- orthorhombic Mn3CoNi2 in Pmmm: MEAM (force field) (remark: not the ground state) Hill shear modulus 60.00 GPa, aggregate Young's modulus Y (VRH) 160.8 GPa, Poisson's ratio (Hill) 0.341, v_L (polycrystal) 5.521 km s⁻¹, transverse elastic wave velocity in the polycrystal 2.715 km s⁻¹, Debye temperature from elastic wave velocities 401.0 K
- cubic NbIrCuAl in F-43m: PET-OMAD-S (machine-learned potential) Hill shear modulus 25.41 GPa, aggregate Young's modulus Y (VRH) 73.00 GPa, C11 202.9 GPa, C12 186.5 GPa, C44 51.69 GPa, Poisson's ratio (Hill) 0.437
- cubic Ba4Po3S in Pm-3m: PET-MAD-S 1.6 (machine-learned potential) Hill shear modulus 18.34 GPa, aggregate Young's modulus Y (VRH) 45.93 GPa, C11 72.83 GPa, C12 9.95 GPa, C44 12.58 GPa, Poisson's ratio (Hill) 0.252
- orthorhombic CsRbLi4BiSb in Pmm2: PBEsol Hill shear modulus 10.10 GPa, aggregate Young's modulus Y (VRH) 25.10 GPa, Γ-point frequency of the computational cell's topmost phonon branch 386.7 cm-1, ΔH_mix relative to CsRbLi4Sb2 (Pmm2) and CsRbLi4Bi2 (Pmm2) 0.275 meV atom⁻¹, Poisson's ratio (Hill) 0.242, v_L (polycrystal) 2.757 km s⁻¹